* monoclinic Ni4CoFe5 (P2/m): MACE-MPA-0 (machine-learned potential) lowest optical-branch frequency at the BZ center (negative for an imaginary mode) 76.00 cm^-1
* monoclinic CoIr (C2/m): PBEsol lowest optical-branch frequency at the BZ center (negative for an imaginary mode) 117.8 cm^-1
* monoclinic AlCuCo2 (C2/c): MACE-MPA-0 (machine-learned potential) lowest optical-branch frequency at the BZ center (negative for an imaginary mode) 98.11 cm^-1
* monoclinic Ga5InP6 (Cm): MACE-MPA-0 (machine-learned potential) lowest optical-branch frequency at the BZ center (negative for an imaginary mode) 74.63 cm^-1